DFT results

Compound; Space group; System; Method; Remark; Result
RuOF4* → RuOF3* + F* on Ru(0001) precovered with 7.9 NH/nm²; -; 1.02 nm² cell; rev-vdW-DF2; "the barrier may be too high, as the path starts above the reactants' lowest state; the layer rearranges into a higher form than its reference, and a lower one may exist"; "stretched Ru-F bond length in the TS geometry (bond breaking) 2.44 Å; imaginary frequency of the transition state (magnitude, rigid slab) 61 1/cm; net Bader charge of the adsorbate at the transition state -1.85 e; zero-point energy contribution to the forward activation barrier -0.03 eV"
wurtzite ZnO; P63mc; P on O's site, net spin 1 μB at charge +2 and 0 μB at charge +1; HISS; "one charge is never the lowest (negative U); such values missed their lab check"; "PL FWHM (0 K, electron capture, initial charge +2) 0.37 eV; emission linewidth at 0 K for hole capture by the +1 charge state 0.37 eV"
CoSi2; Fm-3m; Mg on Si's site near Si on Co's site; PBEsol + defect scattering theory; not checked against measurements; Δρ0/c in the dilute limit 9.32 μΩ cm per at.%
homogeneous gas-phase protolytic reaction between BBr2OH and H2O producing BBr(OH)2 and HBr; -; -; PBE0-D3(BJ)//ωB97X-D3(BJ); the same calculation in ωB97M-V missed its lab check on activation energies; ΔH‡(298 K) relative to separated reactants on the singlet surface 19.3 kJ/mol
adsorbate-free Mo(110); -; band of the symmetric Si-C stretch of CH3 bonded to Mo and Si (one mode per cell) at the reacting site before the step F* + SiMe3* → SiMe3F (earlier: SiMe3F dissociates at its bond to F), 1.1 nm² cell; GGA-PBEsol; -; average bond length for the stretching mode 1.921 Å
amorphous In-Ga-Zn oxide (In:Ga:Zn = 2:1:1); -; "In atom (bonded to 5 O; 2.69 Å from the defect) at interstitial H (charge +1; as a hydroxyl; nearest metals Zn at 2.6 Å, In at 2.7 Å, In at 3.0 Å, In at 3.0 Å and In at 3.0 Å)"; LAK on r2SCAN geometries; "such values missed their lab check, which had only other elements; a learned potential made the glass; includes a lasting rearrangement of the glass"; QCC C_Q for In-115 259 MHz
Ta2O5 glass; -; reaction Ta-O + HCl → Ta-Cl + H-O of one molecule with one Ta-O bond, at one 1.92 Å bond picked for a low product, with the attacked Ta bonded to 5 O, and the leaving O to 2 Ta at an angle of 132° to the bond; r2SCAN+rVV10; "a learned potential made the glass; other bonds change too; the molecule splits at another bond first; the attacked bond doesn't fully break"; zero-point energy correction to the reaction energy (relative to the free gas and the empty glass) 0.16 eV
a single P adatom on W(211); -; -; GGA-PBEsol; -; "shortest interatomic distance to W at the top of the lowest hopping barrier 2.43 Å; elevation above the unadsorbed surface's outermost atom at the activated state of the easiest hop 1.18 Å; Bader partial charge at the lowest-barrier hop's transition state -0.73 e; size of the adatom's Hirshfeld spin moment at the activated state of the easiest hop 0.00 μ_B"